compound	space group	theory	σ_abs/V for a small spherical nanoparticle in water at λ = 400–700 nm [μm²/μm³]	σ_abs/V for a small spherical nanoparticle in water at λ = 700–1350 nm [μm²/μm³]
monoclinic Ba2Pt5Si4	C2/m	r2SCAN	18	8.0
cubic NiZr2S4	Fd-3m	r2SCAN	20	7.7
EuAg2Zn3	P6/mmm	r2SCAN	26	3.6
tetragonal ScHfFe2	P4/mmm	r2SCAN	15	4.0